Calculated properties

formula & case & method & C-F distance at the transition state (a bond that the reaction forms) [Å] & C-H distance at the transition state (a bond that the reaction forms) [Å] & fluorine–hydrogen separation in the transition state for the bond that breaks [Å] & TS bond distance of the C–C bond cleaved in the reaction [Å] & lower limit of the transition-state imaginary vibrational frequency [1/cm] \\
\hline
H-saturated diamond(111) with every topmost C atom capped by one H & etch step (*C)3CH + HF(g) → (*C)2CHF + *CH (HF breaking the C-C back bond), simulation box with 0.88 nm² in-plane area & r2SCAN+rVV10 & 1.82 & 1.06 & 1.86 & 2.39 & 415 \\